DFT results

Au1 C1 Ti2 Zr1 [P4/mmm, tetragonal]
functional: r2SCAN meta-GGA
free-carrier plasma frequency: 2.71 eV
square root of the mean-square Fermi velocity: 3.38 ×10⁵ m/s
product of resistivity and mean free path: 24.6 ×10⁻¹⁶ Ω m²
minimum plasma frequency: 2.63 eV
largest intraband plasma frequency: 2.75 eV
product of bulk resistivity and mean free path (ρ$_{0λ}$) along the optimal axis: 22.8 ×10⁻¹⁶ Ω m²

Ga2 In1 Ni3 [P6/mmm, hexagonal]
functional: r2SCAN meta-GGA
free-carrier plasma frequency: 5.43 eV
square root of the mean-square Fermi velocity: 6.11 ×10⁵ m/s
product of resistivity and mean free path: 11.6 ×10⁻¹⁶ Ω m²
minimum plasma frequency: 3.24 eV
largest intraband plasma frequency: 8.21 eV
product of bulk resistivity and mean free path (ρ$_{0λ}$) along the optimal axis: 5.75 ×10⁻¹⁶ Ω m²

LaAg2Ga2 [P4/nmm]
functional: r2SCAN meta-GGA
free-carrier plasma frequency: 4.97 eV
square root of the mean-square Fermi velocity: 5.77 ×10⁵ m/s
product of resistivity and mean free path: 12.5 ×10⁻¹⁶ Ω m²
minimum plasma frequency: 4.34 eV
largest intraband plasma frequency: 5.26 eV
product of bulk resistivity and mean free path (ρ$_{0λ}$) along the optimal axis: 11.0 ×10⁻¹⁶ Ω m²

Sb1 Sn2 Sr1 [P4/mmm, tetragonal]
functional: r2SCAN+rVV10
free-carrier plasma frequency: 6.73 eV
square root of the mean-square Fermi velocity: 9.78 ×10⁵ m/s
product of resistivity and mean free path: 11.5 ×10⁻¹⁶ Ω m²
minimum plasma frequency: 5.91 eV
largest intraband plasma frequency: 8.13 eV
product of bulk resistivity and mean free path (ρ$_{0λ}$) along the optimal axis: 8.20 ×10⁻¹⁶ Ω m²

Sc3ZrNi4 [R-3m]
functional: r2SCAN meta-GGA
free-carrier plasma frequency: 4.99 eV
square root of the mean-square Fermi velocity: 4.72 ×10⁵ m/s
product of resistivity and mean free path: 9.73 ×10⁻¹⁶ Ω m²
minimum plasma frequency: 4.73 eV
largest intraband plasma frequency: 5.11 eV
product of bulk resistivity and mean free path (ρ$_{0λ}$) along the optimal axis: 9.31 ×10⁻¹⁶ Ω m²

InTeS [Cmcm]
functional: r2SCAN+rVV10
free-carrier plasma frequency: 3.89 eV
square root of the mean-square Fermi velocity: 10.1 ×10⁵ m/s
product of resistivity and mean free path: 38.6 ×10⁻¹⁶ Ω m²
minimum plasma frequency: 0.71 eV
largest intraband plasma frequency: 6.31 eV
product of bulk resistivity and mean free path (ρ$_{0λ}$) along the optimal axis: 17.2 ×10⁻¹⁶ Ω m²

Ir5 Ni1 Zn6 [Cmmm, orthorhombic]
functional: r2SCAN meta-GGA
free-carrier plasma frequency: 6.11 eV
square root of the mean-square Fermi velocity: 6.19 ×10⁵ m/s
product of resistivity and mean free path: 9.07 ×10⁻¹⁶ Ω m²
minimum plasma frequency: 5.69 eV
largest intraband plasma frequency: 6.65 eV
product of bulk resistivity and mean free path (ρ$_{0λ}$) along the optimal axis: 7.93 ×10⁻¹⁶ Ω m²

C2 In1 Si1 Zr4 [P$\bar{6}$m2, hexagonal]
functional: r2SCAN meta-GGA
free-carrier plasma frequency: 3.64 eV
square root of the mean-square Fermi velocity: 5.10 ×10⁵ m/s
product of resistivity and mean free path: 19.6 ×10⁻¹⁶ Ω m²
minimum plasma frequency: 2.77 eV
largest intraband plasma frequency: 4.00 eV
product of bulk resistivity and mean free path (ρ$_{0λ}$) along the optimal axis: 16.8 ×10⁻¹⁶ Ω m²